crystal, symmetry, case, theory, remark, result
monoclinic NbYO4, -, "gadolinium dopant on an yttrium site, substituted fraction x = 1/4", DFT-PBEsol, -, ΔE_sub 0.2 eV
FeCoNi3 intermetallic, Cm, -, RPA@PBEsol, doubtful: it includes the strain energy of another functional's geometry, mixing enthalpy with respect to C2/m Fe2Ni3 and C2/m Co2Ni3 -10.76 meV per atom